Within DFT (PBEsol), CoNiCu [P3m1] is found to have a cell volume per atom of 10.7 Å³ per atom.

AlGaO3 [R-3] was studied in SevenNet-l3i5 (machine-learned potential), where its cell volume per atom equals 9.4 Å³ per atom.